Calculations on Rb3K2I5 [C2/m] with r²SCAN+rVV10 yield a formation energy from the elements of -1.65 eV atom⁻¹.

With r2SCAN, we obtain for V<sub>4</sub>O<sub>3</sub> [P4/nmm] a formation energy from the elements of -1.87 eV atom⁻¹.

Calculations on CuNi<sub>2</sub>O<sub>3</sub> [C2/m] with r²SCAN+U yield a formation energy from the elements of -1.07 eV atom⁻¹.

Calculations on Ru(CN)<sub>2</sub> [P-31m] with r2SCAN yield a formation energy from the elements of 0.44 eV atom⁻¹.

Calculations on Y<sub>2</sub>Cu<sub>9</sub>Al<sub>8</sub> [R-3m] with r2SCAN yield a formation energy from the elements of -0.38 eV atom⁻¹.

With r2SCAN, we obtain for B<sub>2</sub>SeS<sub>2</sub> [P2<sub>1</sub>/m] a formation energy from the elements of -0.37 eV atom⁻¹.

With r²SCAN+U, we obtain for BiCrF<sub>8</sub> [C2/c] a formation energy from the elements of -2.36 eV atom⁻¹.

Calculations on Os<sub>4</sub>RhIr<sub>4</sub> [I4/mmm] with PBE yield a formation energy from the elements of 0.01 eV atom⁻¹.

Calculations on PSF3 [Pnma] with r²SCAN+D3 yield a formation energy from the elements of -2.11 eV atom⁻¹.

With r2SCAN, we obtain for LaGd<sub>2</sub>Au<sub>2</sub> [Pbam] a formation energy from the elements of -0.68 eV atom⁻¹.

With r2SCAN, we obtain for Mg<sub>3</sub>TiO<sub>4</sub> [P2/c] (no spin) a formation energy from the elements of -2.75 eV atom⁻¹.

With r²SCAN+U, we obtain for Pb<sub>3</sub>W<sub>2</sub>Tc<sub>2</sub>O<sub>13</sub> [P1] a formation energy from the elements of -1.86 eV atom⁻¹.

With r2SCAN, we obtain for KMn(SeO4)2 [P-1] a formation energy from the elements of -1.22 eV atom⁻¹.

Calculations on Np3Rh3Ga8 [Imm2] with r2SCAN yield a formation energy from the elements of -0.65 eV atom⁻¹.

With r²SCAN+rVV10, we obtain for K3Be2ZnAs3 [P-62m] a formation energy from the elements of -0.55 eV atom⁻¹.

With r2SCAN, we obtain for Lu<sub>3</sub>Pt<sub>5</sub>Al<sub>6</sub> [R-3m] a formation energy from the elements of -1.06 eV atom⁻¹.

With r2SCAN, we obtain for La<sub>5</sub>Fe<sub>2</sub>B<sub>6</sub> [R-3m] a formation energy from the elements of -0.34 eV atom⁻¹.

Calculations on NaFeRhO<sub>4</sub> [Pc] with r²SCAN+U yield a formation energy from the elements of -1.42 eV atom⁻¹.

Calculations on RbPtAuS<sub>2</sub> [C2/m] with r²SCAN+rVV10 yield a formation energy from the elements of -0.72 eV atom⁻¹.

With PBE, we obtain for Li<sub>2</sub>RhF<sub>6</sub> [P4<sub>2</sub>/mnm] a formation energy from the elements of -2.20 eV atom⁻¹.

With r2SCAN, we obtain for Ba<sub>12</sub>Ni<sub>2</sub>Sn<sub>3</sub> [I4/mmm] a formation energy from the elements of -0.33 eV atom⁻¹.

Calculations on LiBaMnO<sub>3</sub> [Cmcm] with r²SCAN+U yield a formation energy from the elements of -2.42 eV atom⁻¹.

Calculations on ZnPdO<sub>3</sub> [R-3] with vdW-DF-cx yield a formation energy from the elements of -0.89 eV atom⁻¹.

Calculations on LiV2F6 [P-31c] with r2SCAN yield a formation energy from the elements of -3.22 eV atom⁻¹.

With r2SCAN, we obtain for Nd4ZnGa3 [Im-3m] a formation energy from the elements of -0.56 eV atom⁻¹.

With r2SCAN, we obtain for La<sub>3</sub>Ir<sub>2</sub>Au [R-3c] a formation energy from the elements of -0.83 eV atom⁻¹.

Measurements on VI3 (phase not stated) find a formation enthalpy of -64.7 kcal/mol (298 K). With r²SCAN+rVV10, we obtain for VI<sub>3</sub> [Cmcm] a formation energy from the elements of -0.57 eV atom⁻¹.

Calculations on LuIn4 [Cmmm] with r2SCAN yield a formation energy from the elements of -0.30 eV atom⁻¹.

With r2SCAN, we obtain for AgBiTe<sub>2</sub> [R-3m] a formation energy from the elements of -0.18 eV atom⁻¹.

With r²SCAN+U, we obtain for NaUOsO<sub>6</sub> [Pc] a formation energy from the elements of -2.22 eV atom⁻¹.

Calculations on LaCuOS [P4/nmm] with r²SCANh yield a formation energy from the elements of -2.33 eV atom⁻¹.

With r²SCAN+U, we obtain for TlFe(PO4)2 [C2/m] a formation energy from the elements of -2.04 eV atom⁻¹.